DFT (PBEsol) predicts that hexagonal C<sub>2</sub>NbW [P-6m2] has a resistivity ρ at 300 K of 29.5 μΩ·cm.
DFT (PBEsol) gives TaVMoP3 [P3m1] a resistivity ρ at 300 K of 22.7 μΩ·cm.
DFT (PBEsol) gives trigonal Nb<sub>2</sub>Si [P-3m1] a resistivity ρ at 300 K of 16.9 μΩ·cm.
DFT (PBEsol) gives NaCl-type indium monotelluride (at a pressure of 6 GPa) a resistivity ρ at 300 K of 10.6 μΩ·cm.